DFT results

molybdenite (MoS2) (P6_3/mmc, hexagonal), Ti_Mo center, at the chemical-potential limit giving the lowest formation energy, Δμ(Ti) = -3.15 eV, Δμ(Mo) = -1.56 eV (elemental references) / r2SCAN+rVV10 with HSE06 band edges (remark: the defect may not keep this charge in a larger cell; not checked against measurements) / energy of formation for net charge +1 with the electron chemical potential at the VBM: 1.74 eV